We ran DFT (PBEsol) on the band of the Hf-O stretch of OH bonded to Hf (one mode per cell) at the reacting site before the step O-H* + Hf(OMe)4 → O-Hf(OMe)3* + MeOH on (1̄11) facet of monoclinic HfO₂ hydroxylated to 2.3 terminal and 2.3 bridging OH sites per nm² (1.3 nm² surface cell) (remark: such values missed their lab check in r2SCAN+rVV10; less sure, as it couples to atoms that were held) and found that its ν̃_harm is 513 cm-1.
We ran transition-state theory on ωB97M-V//PBE0-D3(BJ) on the gas-phase reaction Mo(NtBu)2H(StBu) → Mo(NtBu)2 + tBuSH (remark: not checked against measurements; the saddle lies below the separated products; a ground state's spin is unsure; spin-contaminated; the products need a change of spin) and found that its decadic logarithm of k∞ in s⁻¹ at a temperature of 200 °C is -11.3, its decadic logarithm of k∞ in s⁻¹ at a temperature of 300 °C is -5.7 and its decadic logarithm of k∞ in s⁻¹ at a temperature of 400 °C is -1.8.
When the reaction Si-H + H2 → Si-H + H2 of one molecule with one Si-H bond in hydrogenated amorphous silicon carbon nitride (SiCN:H) with 39 at.% H (model composition Si₃₆N₂₂C₂₈H₅₄) (attack at Si with 1 H, 1 N and 2 C nearest neighbors, breaking a typical 1.48 Å bond to H, itself attached to 1 Si) is calculated with r2SCAN+rVV10 (remark: not checked against measurements; the glass is a bond-switching model), the reactant complex energy with respect to the isolated molecule and the empty glass is -0.13 eV.
We ran rev-vdW-DF2 on Al(N(CH3)2)2Br adsorbed on Al-terminated Al3Ti(110) (remark: this method missed its lab check) and found that its adsorption energy (negative values indicate binding) is -2.87 eV and its E_form (ref. Al(s), HBr(g), CH₄(g), NH₃(g), H₂(g)) is -0.67 eV.
We ran r2SCAN+rVV10 on HfCl4 adsorbed on a full inhibitor layer of butanethiol (bound by BuSH → C4H9S* + ½ H2; 6.1 per nm²), less one molecule per cell, on clean cobalt (0001) surface (surface cell area 1.47 nm²) and found that its shortest distance from the molecule's Hf to an inhibitor's H is 3.46 angstrom, its Δz of the precursor's Hf from the undisturbed layer's top heavy atom, positive above it is 1.9 angstrom and its adsorbate net charge from Bader analysis is 0.00 e.
When the reaction RhCl3* + Al* → RhCl2* + AlCl* on Rh(111) is calculated with harmonic transition-state theory on optB88-vdW//rev-vdW-DF2 (remark: the same calculation in rev-vdW-DF2 missed its lab check on barriers; no saddle, as the path falls straight to the products), the 200 °C forward rate constant per site at unit coverages, log10(k/s⁻¹) is 12.3, the 300 °C forward rate constant per site at unit coverages, log10(k/s⁻¹) is 12.2 and the 400 °C forward rate constant per site at unit coverages, log10(k/s⁻¹) is 12.2.
When Ti-site Fe (Fe_Ti) in anatase (titanium dioxide) (charge +2, spin 2, about Cs symmetry, nucleus: O with 1 Fe at 1.83 Å and 2 Ti at 2.04 to 2.06 Å, 1.83 Å from the atom with the most spin, mean of 2 alike) is calculated with PBEsol on HSE06 geometries (remark: a lower, rearranged state exists), the a_iso(¹⁷O) is -4.73 MHz, the b(¹⁷O) in A∥ = a + 2b is -6.84 MHz, the quadrupolar coupling constant χ of oxygen-17 is -4.09 MHz and the Voronoi spin population of the atom is 0.228 electrons.
When a Hf atom (bonded to 5 O at 1.91 to 2.13 Å; 2.5 Å from the defect's centre; 0.5 Å into the amorphous HfO2 from the interface) at an O vacancy (charge +2; 1.9 Å into the amorphous Al2O3 from the interface) in a stack of amorphous HfO2 on amorphous Al2O3 is calculated with r2SCAN ΔSCF on HSE06 geometries (remark: atoms' shifts narrowly missed their lab check; one small model of the interface; includes a wider rearrangement of the stack; the frozen core made Hf's shifts 21% too large in test molecules), the ΔEB(Hf 4f) referenced to the average line position inside the a-HfO₂ layer without the defect is 0.52 eV.
We ran binary-encounter-Bethe (BEB) theory on Hartree-Fock orbitals with an ωB97M-V threshold on gaseous SiF3(NCO) (name: trifluoro(isocyanato)silane) (remark: not checked against measurements) and found that its peak total electron-impact ionisation cross-section is 8.34 Å² and its electron energy E_max at peak ionization cross section is 112 eV.
We ran transition-state theory on r2SCAN+rVV10 (no better than guessing on published processes) on the initial uptake of tricarbonyl(trimethylenemethane)ruthenium after the inhibitor trimethoxy(propyl)silane (100 Pa; a full layer wherever it stays) on MoO₃ (amorphous, OH: 4.1 nm⁻², Mo native oxide model) vs SiO₂ (amorphous, OH: 4.1 nm⁻²) (precursor partial pressure 10 Pa) (remark: this method missed its lab check on sticking probabilities; first steps on ideal surfaces, not a film's selectivity; one patch of a glass that a learned potential made; the reference surface relaxed to a lower form; the slab has a lower form; this approach missed its lab check on selectivity; uptake on oxidised Mo is rough) and found that its decimal log of the ratio of uptake rates on oxidized Mo and on SiO₂ at 150 °C is 2.5.
We ran rev-vdW-DF2 on RuCp adsorbed on Ru(0001) and found that its shortest Ru_ads–Ru_surf distance is 2.44 angstrom, its maximum Ru–C bond distance in the adsorbate is 2.28 angstrom and its C-C bond length of the adsorbed species is 1.43 angstrom.
We ran ωB97M-V/SMD//B3LYP-D4 on the aqueous cleavage of the Ge-Si bond of Ge(SiH3)2(OH)-SiH3 (a cluster model of SiGe) by water (3 further explicit waters, in pure water, direct path with no adduct) (remark: this method missed its lab check) and found that its ΔE_elec of the reactant complex vs. separated reactants is -33.6 kJ mol⁻¹, its electronic energy of the transition state relative to the separated reactants (Ge-O forms, Ge-Si breaks and H transfer) is 121.0 kJ/mol and its relative electronic energy of the product complex (separated reactants set to zero) is -35.6 kJ mol⁻¹.
We ran harmonic transition-state theory on RPBE//rev-vdW-DF2 on the formation of SiI* and Me-amd* from SiIN(C(CH₃)(NCH₃))(CH₃)* on the Si-terminated (011) facet of RhSi in the MnP structure (indexed with b < a < c) (Me-amd: N,N'-dimethylacetamidinate) and found that its log10(k1/s⁻¹), forward step, T = 200 °C is 6.4, its log10(k1/s⁻¹), forward step, T = 300 °C is 7.6 and its log10(k1/s⁻¹), forward step, T = 400 °C is 8.4.
When a (111) superlattice of rock-salt MgO and BeO (5 and 1 cation planes in turn, stress-free, space group C2/m, pseudocubic axes a ≤ b ≤ c) is calculated with DFT (PBEsol) (remark: not checked against measurements), the lattice parameter a is 3.932 angstrom, the lattice constant b is 4.278 angstrom, the cell parameter along the c axis is 4.319 angstrom, the formula unit volume Vfu is 18.13 Å3 and the largest deviation of α, β or γ from 90° is 2.3 deg.
We ran BEEF-vdW on rescaled rev-vdW-DF2 geometries on Ni in place of one Pd atom 2.3 Å below the Pd(111) surface (remark: the same calculation in rev-vdW-DF2 missed its lab check on pure metals; magnetic, but relaxed without spin) and found that its E_f(Ni_Pd) referenced to solid Pd and FM bulk Ni is 0.15 eV.
We ran HSE06 on r2SCAN geometries on an O atom (bonded to 1 Ga and 3 Zn; 2.78 Å from the defect) at an O vacancy (charge 0; the missing O was bonded to 2 In and 1 Ga; nearest metals In at 1.5 Å, Ga at 1.7 Å, In at 2.5 Å, Zn at 3.2 Å and In at 3.5 Å) in a-InGaZnO₄ at a low density of 5.53 g/cm³ (remark: such values missed their lab check; a learned potential made the glass) and found that its nuclear quadrupole coupling constant C_Q of ¹⁷O is -2.33 MHz.
We ran PBE0-D3(BJ) on r2SCAN+rVV10 geometries on one H2O molecule in Al₂O₃ in the amorphous state (at one supercell's bottleneck, with a closest H–O contact of 1.87 Å and its centre 1.7 Å from the nearest atom of the empty host) (remark: not checked against measurements; a learned potential made the glass; for the intact gas, which may also react with the glass; the gas reacts beyond the saddle; a lower path may be missing) and found that its ETS − E_gas for permeation (TS: highest point of the easiest path through the glass, gas: free-gas reference state) is 2.04 eV and its bottleneck energy of the easiest diffusion path through the glass, relative to the most stable site is 3.22 eV.
We ran r2SCAN+rVV10 on the polar Pca2₁ phase of Hf₀.₅Zr₀.₅O₂ with 12.5 cat.% Y and compensating vacancies on 3.12% of O sites ((001) film with εxx = εyy = -2% in the film plane, one quasirandom Hf₁₄Zr₁₄Y₄O₆₂ supercell, monodomain, index 1 for the long axis, index 3 for the polarization direction relative to fluorite) and found that its piezoelectric tensor component e33 at fixed internal coordinates is 0.53 C m⁻², its relaxed-ion minus clamped-ion piezoelectric constant e33 is -0.78 C m⁻² and its clamped-ion component C33 of the elastic tensor is 449 GPa.
We ran r2SCAN+rVV10 on the polar Pca2₁ phase of HfO₂ with 3.12 cat.% Ca and compensating vacancies on 1.56% of O sites ((001)-oriented film at -2% epitaxial strain, biaxial, one Hf₃₁CaO₆₃ special quasirandom structure, uniform switching in which polar layers become spacers and vice versa) and found that its mean anion shift relative to the cation sublattice is 0.568 angstrom and its effective charge of an anion over its travel is -2.02 e.
We ran HSE06 hybrid DFT on an interstitial Ti atom (Tiᵢ) in wurtzite gallium nitride (P6₃mc) (charge +1, spin 3/2, about C3v symmetry, nucleus: Ga with 4 N at 1.95 to 1.96 Å, 3.8 Å from the atom with the most spin, mean of 3 alike) (remark: the ground state is unsure; the isotropic part lacks core polarization) and found that its isotropic hf interaction constant a of ⁶⁹Ga is 17.9 MHz and its axial hyperfine coupling constant b of ⁶⁹Ga (with A∥ = a + 2b) is 0.68 MHz.
When an O atom (in Cl2HfO; bonded to Hf; accepting an H bond from O) of the adsorbed product of the step O-HfCl3* + O → O-HfOCl2* + Cl (earlier: HfCl4 binds at O-H and loses Cl as HCl) on (101) surface of α-cristobalite SiO₂ with a single-silanol density of 4.9 nm⁻² (adsorbed at a surface density of 0.61 × 10¹⁴ per cm²) is calculated with HSE06 ΔSCF on r2SCAN+rVV10 geometries (remark: not checked against measurements; the product may have lower forms; less sure, as electrons probably drifted into a level that the hole pulls down; about the mean of a spin-split line), the O 1s CLS relative to O coordinated to 2 H in an isolated H₂O molecule is -3.16 eV.
We ran harmonic transition-state theory on optB88-vdW//rev-vdW-DF2 on the reaction Ru(CH3C(CH2)C(CH2)CH2)* → Ru* + CH3C(CH2)C(CH2)CH2* on Ru/Si-terminated CsCl-type RuSi(110) (remark: the same calculation in rev-vdW-DF2 missed its lab check on barriers; a much lower path may exist; DFT didn't follow the whole path) and found that its log10(k1/s⁻¹), forward step, T = 200 °C is -15.8, its log10(k1/s⁻¹), forward step, T = 300 °C is -10.6, its log10(k1/s⁻¹), forward step, T = 400 °C is -6.9 and its log10 of the reverse rate constant in s⁻¹ at 300 °C, per site at unit coverages is 0.8.
We ran r2SCAN meta-GGA on a freestanding (111) thin film (t = 0.23 nm) of titanium aluminide (TiAl) (P4/mmm) (hkl and uvw in the 4-atom cell basis, number of atomic layers = 1, temperature 300 K, transport direction [112̄]) (remark: not checked against measurements; magnetic here, unlike the bulk, perhaps spuriously) and found that its ballistic conductance per width G/W at -0.2 eV relative to the Fermi level is 2.66 G₀/nm, its ballistic conductance per width G/W at -0.1 eV relative to the Fermi level is 2.17 G₀/nm, its ballistic conductance per width G/W at +0.1 eV relative to the Fermi level is 1.66 G₀/nm and its ballistic conductance per width G/W at +0.2 eV relative to the Fermi level is 1.93 G₀/nm.
We ran harmonic transition-state theory on optB88-vdW//rev-vdW-DF2 on the bond scission of adsorbed BH₂F that gives BHF* and H* on molybdenum (111) (remark: the same calculation in rev-vdW-DF2 missed its lab check on barriers) and found that its log10(k1/s⁻¹), forward step, T = 200 °C is 11.2, its log10(k1/s⁻¹), forward step, T = 300 °C is 11.6, its log10(k1/s⁻¹), forward step, T = 400 °C is 11.9, its log10 of the reverse rate constant in s⁻¹ at 300 °C, per site at unit coverages is 9.2 and its log10 of the reactive sticking coefficient at 300 °C is 0.0.